First-principles data

Pb6S3SeTe2 (space group C2/m) / DFT (PBE) / minimum distance from Te to its nearest neighbors 3.220 Å / longest Te–neighbour distance in the first coordination sphere 3.251 Å
GeSb2SnTe5 (space group Cm, #8) / r2SCAN meta-GGA / minimum distance from Te to its nearest neighbors 2.722 Å / longest Te–neighbour distance in the first coordination sphere 3.465 Å